At the PBEsol level, sulfur diffusion along the CSL heterointerface of Rh(111) and Ta-terminated TaN(0001) in the WC structure (16:13 supercell match, relative rotation 13.9°, with the strain (1.5% and 1.5%) applied to TaN) (remark: the same calculation in r2SCAN missed its lab check; an idealized interface) shows an energy of the substitutional S above the most stable state of S there of 0.00 eV.